Calculated properties

otherwise H-terminated Si(110), reaction Si2H6(g) → SiH3* + SiH3* (dissociative adsorption) at two bonded surface atoms (bare Si and bare Si), lateral cell area of 1.25 nm² / r²SCAN+rVV10 / Si-Si distance at the transition state (a bond that the reaction forms, shorter of two): 2.54 Å / Si-Si distance at the transition state (a bond that the reaction forms, longer of two): 2.55 Å / R(Si-Si) in the transition-state geometry, bond broken: 2.40 Å / lower bound on the imaginary vibrational wavenumber of the transition state: 158 cm-1